Compound; Symmetry; Theory; D_calc [g/cm^3]; Energy above the convex hull of competing phases [meV atom⁻¹]; Cohesive energy per atom [eV per atom]; Electronic density of states at the Fermi level N(E_F) [per eV per atom]
HfTi4C4N; R-3m; r2SCAN meta-GGA; 6.84; 46; 7.21; 0.20